Computed values

Within HSE06 hybrid DFT, Rb<sub>2</sub>K<sub>12</sub>Se<sub>7</sub> (P-6) is found to have a calculated E<sub>g</sub> of 2.66 eV.
Within HSE06 hybrid DFT, BiSb (bismuth antimonide) (R3m) is found to have a calculated E<sub>g</sub> of 0.06 eV.
Within HSE06 hybrid DFT, KAlMo<sub>2</sub>O<sub>8</sub> (potassium aluminium molybdate) (P-3m1) is found to have a calculated E<sub>g</sub> of 5.42 eV.
Within r2SCAN+rVV10, SrY2O2 (I4/mmm) is found to have a calculated E<sub>g</sub> of 0.00 eV.
Within DD-r2SCANH with spin-orbit coupling, LuSc(BO<sub>3</sub>)<sub>2</sub> (R-3) is found to have a calculated E<sub>g</sub> of 8.22 eV.
BeZnPb<sub>2</sub>As<sub>4</sub> (I-4) was studied in HSE06 hybrid DFT (remark: without spin-orbit coupling), where its calculated E<sub>g</sub> equals 0.18 eV.
V<sub>4</sub>W<sub>5</sub>Mo<sub>2</sub> (C2/m) was studied in r2SCAN meta-GGA, where its calculated E<sub>g</sub> equals 0.00 eV.
MgWF<sub>6</sub> (R-3) was studied in HSE06 hybrid DFT, where its calculated E<sub>g</sub> equals 2.11 eV.